formula, symmetry, theory, remark, top zone-centre optical mode [cm^-1]
orthorhombic Mg2TeO5, "Cmcm, orthorhombic", PET-OMat-S (machine-learned potential), without LO-TO splitting, 800